Simulation summary

At the r²SCAN+rVV10 level, orthorhombic Sc5AsS4 (space group Immm) shows a density of 3.93 g/cm³, an energy above competing phases of 12 meV/atom, a cohesive energy of 5.68 eV/atom and a states at Fermi level of 0.47 per eV per atom.
At the r²SCAN level, PtCdSi (space group Pnma) shows a density of 11.04 g/cm³, an energy above competing phases of 63 meV/atom, a cohesive energy of 4.22 eV/atom and a states at Fermi level of 0.27 per eV per atom.
According to r²SCAN+rVV10, rhombohedral Sn3Se4 (space group R-3m) has a density of 6.03 g/cm³, an energy above competing phases of 39 meV/atom, a cohesive energy of 3.45 eV/atom and a states at Fermi level of 0.35 per eV per atom.
According to GGA-PBEsol, orthorhombic RuSb (space group Pnma) has a density of 10.20 g/cm³, an energy above competing phases of 73 meV/atom and a states at Fermi level of 1.10 per eV per atom.
At the r²SCAN level, tetragonal CaRuO4 (space group I41/a) shows a density of 4.41 g/cm³, an energy above competing phases of 25 meV/atom and a cohesive energy of 5.07 eV/atom.
According to r²SCAN, orthorhombic Ba2GeS4 (space group Pnma) has a density of 4.10 g/cm³, an energy above competing phases of 18 meV/atom and a cohesive energy of 4.52 eV/atom. Experimentally, Ba2GeS4 (Pnma) has a density of 4.185 g/cm³ (orthorhombic, calculated from X-ray cell).
According to r²SCAN, Pb2CrO5 (space group C2/m) has a density of 6.98 g/cm³, an energy above competing phases of -30 meV/atom and a cohesive energy of 4.59 eV/atom. In the lab, Pb2CrO5 (C2/m) shows a density of 7.073 g/cm³ (phoenicochroite, from unit cell, X-ray).
At the r²SCAN+rVV10 level, Ag2CdSiS4 (space group I-42m) shows a density of 4.59 g/cm³, an energy above competing phases of 15 meV/atom and a cohesive energy of 3.63 eV/atom.